Calculated properties

1. α-cristobalite SiO2(101) with 4.9 single silanols per nm², band of the bend of CH bonded to two C and Ru (mixed with the C-C stretch of CH bonded to two C and Ru; the 4th highest in wavenumber of 5 such; 2 modes per cell) at the reacting site before the step O-Ru(C5H5)* + H2O + H2O → O-Ru(OH)* + CpH + H2O (earlier: RuCp2 binds at O-H and loses Cp as CpH), 1.6 nm² cell: DFT-PBEsol (remark: not checked against measurements; rough, from few k-points) per-cell infrared absorption intensity summed over x and y in the surface plane 41 km/mol